Task: estimate the r2SCAN result for Zn16CuLa2 [R3m, rhombohedral].
Answer: volume per atom 16.1 A^3/atom

Q: What does r2SCAN give for Zn4PdLa5 [P4/mmm, tetragonal]?
A: The volume per atom is 26.1 A^3/atom.